DFT results

PBEsol+SOC run on Cu₂Ge₂U (space group I4/mmm), (100) facet, 7.9 Å slab finished: E_vac − E_F = 4.16 eV
HSE12s run on Mg₄MnPd₅ (space group P4/mmm) (remark: not the ground state; doubtful) finished: density of states within about 0.2 eV of the Fermi energy = 0.306 states/eV per atom
DFT-PBEsol run on ordered MgSe₀.₈Te₀.₂ (space group I-4m2) finished: C13 = 40.09 GPa, C33 = 53.82 GPa, C44 = 20.09 GPa, Poisson's ratio ν_H in the Hill approximation = 0.360, longitudinal wave velocity of the polycrystalline aggregate = 4.334 km s⁻¹, polycrystalline transverse sound velocity = 2.029 km s⁻¹
DFT-r2SCAN run on PtPdZn4 (space group C2/m), (100) surface, 4.1 Å film finished: mean nearest-neighbor separation = 2.568 Å, z_max − z_min of the slab's atomic positions = 2.535 Å, closest atom–atom distance = 2.535 Å
DFT-r2SCAN run on MoTaW₂ (space group F-43m), neutral molybdenum antisite on the tungsten site (Mo(W)) (next to 4 Mo and 4 W), calculated in a cell of 32 atoms finished: average displacement of first-nearest-neighbor atoms away from the defect site = -0.002 Å, maximum change in position of a host atom = 0.003 Å
DFT-PBEsol run on ZrTiPd (space group I4mm) finished: density of states within about 0.4 eV of the Fermi energy = 0.788 states/eV per atom
HISS run on Co₂Si₂Zr (space group I4/mmm) finished: V/N = 12.9 Å3/atom
DFT-HSE06 run on scheelite-type strontium chromate(VI) finished: computed maximum bandgap in the neighbourhood of the Fermi energy = 3.998 eV, computed HOMO-LUMO gap = 3.998 eV; vs experimental value: SrCrO4 (P21/c): band gap = 2.44 eV
DFT-r2SCAN run on Fr₂H₂Pt (space group I4/mmm) finished: average electron effective mass = 0.34 m₀
DFT-PBEsol run on F₆Pb₂Sr (space group Immm), neutral fluorine vacancy (V(F)) (10-fold site), calculated in a cell of 36 atoms finished: cell spin magnetic moment = 1 μB, largest local magnetic moment (spin contribution) = 0.089 μB
DFT-PBEsol run on Ga₂PdPtZr₂ (space group P-6m2) finished: computed band gap E_g = 0.00 eV
SevenNet-l3i5 (machine-learned potential) run on B3 beryllium selenide finished: G_VRH = 42.43 GPa, E_VRH = 108.0 GPa, C11 = 117.6 GPa, C12 = 60.36 GPa, C44 = 55.22 GPa, Poisson's ratio ν_H in the Hill approximation = 0.273
r2SCAN+D3(BJ)-ATM run on Hf4PdCu (space group P4/mmm), (110) surface, 6.7 Å film finished: density of states within about 0.2 eV of the Fermi energy = 0.913 states/eV per atom
rVV10 run on titanium trisulphide (TiS₃) (space group P2₁/m), lutetium incorporated on the titanium sublattice (Lu(Ti)), 1/8 substitution finished: computed maximum bandgap in the neighbourhood of the Fermi energy = 0.421 eV, computed HOMO-LUMO gap = 0.000 eV; vs experimental value: undoped TiS3 (P21/m): band gap = 1.3 eV
EAM (force field) run on PtPdNi2 (space group R-3m) finished: V/N = 12.9 Å3/atom
r2SCAN+rVV10 run on In4Ga2P3As3 (space group Pm), neutral In vacancy (site 3 of 4), 24-atom cell finished: computed maximum bandgap in the neighbourhood of the Fermi energy = 0.426 eV, computed HOMO-LUMO gap = 0.000 eV